DFT results

Sr2TiMoO6 [Fm-3m]
functional: HSE06
density of states within about 0.2 eV of the Fermi level: 0.275 states/eV per atom
shear modulus (Hill average): 102.9 GPa
Young's modulus (Hill average): 263.3 GPa
elastic constant C11: 365.6 GPa
elastic constant C12: 114.9 GPa
elastic constant C44: 90.21 GPa

Cd3 S3 Sn2 Te2 [R3m, rhombohedral]
functional: HSE06
density of states within about 0.2 eV of the Fermi level: 0.030 states/eV per atom

Ge3 Ir1 Sr1 [I4mm, tetragonal], under uniaxial strain of -0.75% in the [110] direction
functional: GGA-PBEsol
density of states within about 0.2 eV of the Fermi level: 0.336 states/eV per atom
energy relative to the unstrained cell: 0.408 meV/atom
uniaxial stress, positive in tension: -0.851 GPa

Fe1 Ir8 [I4/mmm, tetragonal], +1% equibiaxial strain in (001)
functional: r²SCAN
remark: doubtful: the average over energy may be far from the value at the Fermi level itself, and can even change the other way
density of states within about 0.2 eV of the Fermi level: 0.891 states/eV per atom